Crystal & Case & Functional & Remark & ¹⁷O QCC (C_Q) [MHz] & Quadrupolar asymmetry \\
\hline
InGaZnO$_4$ in the amorphous phase & O atom (bonded to 2 Ga and 1 Zn; 3.04 Å from the defect) at interstitial H (charge -1; as H on metal; nearest metals Zn at 1.8 Å, In at 2.0 Å, Ga at 2.8 Å, Ga at 3.1 Å and In at 3.2 Å) & DFT (r2SCAN) & such values missed their lab check; a learned potential made the glass; usually not the lowest form at this charge & 5.80 & 0.89 \\